[DFT (PBEsol)] wz-GaN with a cation-site Y concentration of 16.7%, (0001) film, +1% epitaxial strain, one Ga40Y8N48 SQS supercell, single-domain state (remark: not checked against measurements): e33 = 1.57 C/m2, e31 = -0.51 C/m2, e15 = -0.27 C/m2, e31,eff of a substrate-clamped thin film = -1.16 C/m2
[transition-state theory on HSE06-D3(BJ)//r²SCAN+rVV10] O-MoOF3*-bearing amorphous TiO2 surface with 4.1 OH per nm², made by O-H* + MoOF4 → O-MoOF3* + HF, reaction MoOF3* + H2 → MoHF3(OH)*, A = 1.46 nm², P = 10 Pa (remark: not checked against measurements; one patch of a glass that a learned potential made; the reference surface relaxed to a lower form; with estimated vibrations): log10[k(250 °C)/s⁻¹] for the adsorbed precursor state reacting = -5.7